Simulation summary

When triclinic CsCa2La2BiFe2TiO12 (P-1) is calculated with r2SCAN, the density is 5.65 g/cm³, the energy above competing phases is 32 meV/atom and the cohesive energy is 5.71 eV/atom. When Zr4Os7Ge6 (Im-3m) is calculated with r2SCAN, the density is 13.01 g/cm³, the energy above competing phases is -14 meV/atom, the cohesive energy is 6.58 eV/atom and the states at Fermi level is 0.05 per eV per atom. When orthorhombic LiBeGa3As4 (I222) is calculated with r2SCAN, the density is 4.90 g/cm³, the energy above competing phases is 46 meV/atom and the cohesive energy is 3.27 eV/atom. Experiment gives CdPdF6 (R-3) a density of 5.16 g/cm³ (LiSbF6 type, X-ray). We ran r2SCAN+rVV10 on rhombohedral CdPdF6 (R-3) and found that its density is 5.30 g/cm³ and its cohesive energy is 3.25 eV/atom. When BaCa3Mg8N8 (C2/m) is calculated with r2SCAN, the density is 3.38 g/cm³ and the cohesive energy is 3.90 eV/atom. When rhombohedral Ca3LaSb3 (R-3) is calculated with r2SCAN+rVV10, the density is 4.20 g/cm³, the energy above competing phases is 134 meV/atom and the cohesive energy is 3.94 eV/atom. We ran r2SCAN on orthorhombic Li2B5C2N3 (C2221) and found that its density is 2.05 g/cm³, its energy above competing phases is 60 meV/atom and its cohesive energy is 6.16 eV/atom. When monoclinic GaRuO4 (P21/c) is calculated with r2SCAN+rVV10, the density is 6.34 g/cm³, the energy above competing phases is 3 meV/atom and the cohesive energy is 5.04 eV/atom.